First-principles data

pristine TiN(100) compared to amorphous Si3N4 bearing NH2 (4.3 nm⁻²) and NH (4.3 nm⁻²), initial uptake of (2,4-dimethylpentadienyl)(ethylcyclopentadienyl)ruthenium after the inhibitor bis(dimethylamino)dimethylsilane (100 Pa; a layer with a one-molecule gap in each cell wherever it stays), precursor partial pressure 10 Pa | transition-state theory on optB88-vdW//r2SCAN+rVV10 (no better than guessing on published processes) (remark: r2SCAN+rVV10 missed its lab check on sticking probabilities; first steps on ideal surfaces, not a film's selectivity; one patch of a glass that a learned potential made; the slab has a lower form; this approach missed its lab check on selectivity; uptake on Si3N4 may be too low; uptake on TiN(100) is rough) | log10 of the uptake rate on TiN(100) over that on Si3N4 at 250 °C -4.9